DFT results

RhThSi3 (100) [I4mm] (RhThSi3 termination above RhThSi3) was studied in r2SCAN, where its work function equals 3.9 eV.
CoZr3 (021) [Cmcm] (Zr termination above ZrCo) was studied in r2SCAN, where its work function equals 3.2 eV.
InIrDy (0001) [P-62m] (Ir2In3 termination above Dy3Ir) was studied in r2SCAN, where its work function equals 4.2 eV.
Within r2SCAN, Ir2MgO6 (001) [P42/mnm] (IrO2 termination above IrO2) is found to have a work function of 5.0 eV.
AuCd-type IrMo (100) (IrMo termination above IrMo) was studied in r2SCAN, where its work function equals 4.8 eV.
Within r2SCAN, IrRhMo2 (001) [Pmm2] (Ir termination above Mo) is found to have a work function of 5.1 eV.
Within r2SCAN, lanthanum monosilicide (010) [Cmcm] (La termination above 2 Si) is found to have a work function of 2.0 eV.
Within r2SCAN, the (001) surface of Ti2Bi [I4/mmm] (ending in Bi over Ti) is found to have a work function of 3.7 eV.